Simulation summary

monoclinic ordered In0.5Al0.5P0.875As0.125 in P2, Sn at the P position (site 3 of 5), 1 out of 14 by hybrid DFT (HSE06) → theoretical ε(lowest unoccupied) − ε(highest occupied) 0.000 eV, maximum local spin moment 0.263 μB
monoclinic Bi2S3O12 in C2/c, Br at the O position (site 1 of 6), 1 out of 24 by hybrid DFT (HSE06) → theoretical ε(lowest unoccupied) − ε(highest occupied) 1.985 eV, net magnetic moment of the simulation cell (spin only) 1 μB, maximum local spin moment 0.330 μB